r2SCAN run on GaRh₄Zn₂Zr(001) surface [P4/mmm, no. 123], terminated by half a layer of ZnGa over 2 Rh finished: mean in-plane tensile surface stress = 2.3 N/m
r2SCAN run on MgRh₃Sr₃(100) surface [Cmcm, no. 63], terminated by MgRh3Sr3 over MgRh3Sr3 finished: mean in-plane tensile surface stress = 1.0 N/m
r2SCAN run on cubic perovskite SrCrO3 [Pm-3m], (110) surface, ending in half a plane of O over SrCrO finished: mean in-plane tensile surface stress = -1.3 N/m
r2SCAN run on O₆PtSbSr₂(100) surface [C2/m, no. 12], terminated by Sr over O (remark: The ionisation energy lies outside the usual range, so it may be wrong) finished: mean in-plane tensile surface stress = -0.8 N/m
r2SCAN run on CeGe₂Ni(010) surface [Cmcm, no. 63], terminated by Ge over Ce finished: mean in-plane tensile surface stress = 1.2 N/m
r2SCAN run on N₅Sc₆(131) surface [C2/m, no. 12], terminated by N5Sc6 over N5Sc6 finished: mean in-plane tensile surface stress = 2.8 N/m
r2SCAN run on Si₂WZr₂(201) surface [P4/mbm, no. 127], terminated by Si over Zr finished: mean in-plane tensile surface stress = 1.2 N/m
r2SCAN run on Al₆Ge₅(0001) surface [R3̄c, no. 167], terminated by Ge over 3 Al finished: mean in-plane tensile surface stress = -0.3 N/m
r2SCAN+rVV10 run on Cs₃NaPt₂(CN)₈·3H₂O(111̄) surface [C2/c, no. 15], terminated by N over C, NH, Cs (out of CsC), C, H, Pt (out of PtN), half a layer of C₂O₂, N (out of PtN), C (out of CsC), Cs, N and H finished: mean in-plane tensile surface stress = 0.2 N/m
r2SCAN+U run on BaO₆W₂(001) surface [C2/m, no. 12], terminated by half a layer of Ba over 3 O finished: mean in-plane tensile surface stress = -0.6 N/m
r2SCAN run on hexagonal close-packed osmium(101̄1) surface, terminated by Os over Os finished: mean in-plane tensile surface stress = 4.0 N/m
r2SCAN run on YCuAs2 [P4/nmm], (100) surface, ending in YCuAs2 over YCuAs2 finished: mean in-plane tensile surface stress = 0.1 N/m
r2SCAN run on IrSbSm(001) surface [Pnma, no. 62], terminated by Sm over IrSb finished: mean in-plane tensile surface stress = 1.5 N/m
r2SCAN run on wurtz-stannite Ag₂CdS₄Si(120) surface, terminated by Ag over S, Cd (out of CdS), S (out of CdS) and S finished: mean in-plane tensile surface stress = 0.1 N/m
r2SCAN run on RhSiTi(001) surface [Pnma, no. 62], terminated by Ti over Si finished: mean in-plane tensile surface stress = 1.5 N/m
r2SCAN run on Cr2C [Pbcn], (023) surface, ending in Cr2C over Cr2C finished: mean in-plane tensile surface stress = -0.2 N/m
r2SCAN run on tetragonal dimolybdenum boride(101) surface [I4/mcm, no. 140], terminated by Mo over B finished: mean in-plane tensile surface stress = 3.1 N/m
r2SCAN run on CaPPt(010) surface [Pmc2₁, no. 26], terminated by P over Ca finished: mean in-plane tensile surface stress = 1.5 N/m
r2SCAN+rVV10 run on orthorhombic cesium lead bromide(001) surface [Pnma, no. 62], terminated by half a layer of Br over Pb finished: mean in-plane tensile surface stress = 0.3 N/m
r2SCAN run on CaGaPt(001) surface [Pnma, no. 62], terminated by Ca over Pt finished: mean in-plane tensile surface stress = 1.2 N/m
r2SCAN run on Mo₂FeB₂ (molybdenum iron boride) [P4/mbm, no. 127], (201) facet, terminated by B over Mo finished: mean in-plane tensile surface stress = 3.8 N/m
r2SCAN run on As₂CaMg₂(101̄2) surface [P3̄m1, no. 164], terminated by As over Mg finished: mean in-plane tensile surface stress = 0.1 N/m
r2SCAN+rVV10 run on Al₂Bi₆Ca₅(010) surface [Pbam, no. 55], terminated by Ca over Bi finished: mean in-plane tensile surface stress = -0.2 N/m
r2SCAN+rVV10 run on AlCs₃Te₃(100) surface [P2₁/c, no. 14], terminated by Cs over CsTe finished: mean in-plane tensile surface stress = 0.1 N/m